Calculated properties

With PBEsol, we obtain for murdochite-type Mg<sub>6</sub>MnO<sub>8</sub> (+0.5% uniaxial strain parallel to [001]) (remark: doubtful: the differences between the cells may be largely numerical noise or rounding) an orbital magnetic moment μ<sub>L</sub> of the most magnetic species of -0.016 μB.
Calculations on orthorhombic WPt<sub>2</sub>Co (Cmcm) (under 6 GPa pressure) with r²SCAN+rVV10 (remark: doubtful) yield an orbital magnetic moment μ<sub>L</sub> of the most magnetic species of 0.058 μB.
Calculations on cubic CrMn<sub>2</sub>Co (Fm-3m) with PBEsol (remark: doubtful) yield an orbital magnetic moment μ<sub>L</sub> of the most magnetic species of 0.013 μB.
Calculations on cubic MnAgCuAl (F-43m) (biaxial ε<sub>∥</sub> = +2%, (001) plane) with PBEsol yield an orbital magnetic moment μ<sub>L</sub> of the most magnetic species of 0.003 μB, a strain energy of 1.136 meV/atom and an average in-plane stress (tensile positive) of 0.845 GPa.
With LDA, we obtain for LiMgPdSn-type CrFeCoGe (biaxial ε<sub>∥</sub> = -0.8%, (001) plane) an orbital magnetic moment μ<sub>L</sub> of the most magnetic species of -0.008 μB, a strain energy of 0.471 meV/atom and an average in-plane stress (tensile positive) of -0.814 GPa.
With LDA, we obtain for tetragonal Fe<sub>2</sub>Co<sub>5</sub>Ni (I4/mmm) an orbital magnetic moment μ<sub>L</sub> of the most magnetic species of 0.050 μB, a ν<sub>H</sub> of 0.283, a polycrystalline longitudinal sound velocity of 6.287 km s⁻¹, a transverse elastic wave velocity in the polycrystal of 3.459 km s⁻¹ and an elastic Debye temperature θ<sub>D</sub> of 530.2 K.
Calculations on intermetallic TiCrIr6 (P4/mmm) with LDA yield an orbital magnetic moment μ<sub>L</sub> of the most magnetic species of 0.004 μB, a ν<sub>H</sub> of 0.237, a polycrystalline longitudinal sound velocity of 5.887 km s⁻¹, a transverse elastic wave velocity in the polycrystal of 3.456 km s⁻¹ and an elastic Debye temperature θ<sub>D</sub> of 478.9 K.
Calculations on hexagonal BaCo<sub>2</sub>Si (P6<sub>3</sub>/mmc) (-3.6% biaxial (0001) strain at constant perpendicular cell length) with r2SCAN (remark: doubtful) yield an orbital magnetic moment μ<sub>L</sub> of the most magnetic species of 0.046 μB, a strain energy of 52.19 meV/atom and an average in-plane stress (tensile positive) of -11.67 GPa.
Calculations on rhombohedral CoPd (R-3m) (under 6 GPa pressure) with PBEsol yield an orbital magnetic moment μ<sub>L</sub> of the most magnetic species of 0.097 μB.
Calculations on hexagonal CrIr<sub>3</sub> (P6<sub>3</sub>/mmc) (+2.25% uniaxial strain parallel to [0001]) with r2SCAN (remark: doubtful) yield an orbital magnetic moment μ<sub>L</sub> of the most magnetic species of 0.072 μB, a strain energy of 11.09 meV/atom and an applied uniaxial stress (σ > 0 for tension) of 11.03 GPa.
Calculations on CoPt3 (Pm-3m) (+1% uniaxial strain along [001]) with PBEsol yield an orbital magnetic moment μ<sub>L</sub> of the most magnetic species of 0.056 μB, a strain energy of 1.004 meV/atom and an applied uniaxial stress (σ > 0 for tension) of 2.282 GPa.
Calculations on Co3Ga (Pm-3m) with PBEsol yield an orbital magnetic moment μ<sub>L</sub> of the most magnetic species of 0.084 μB.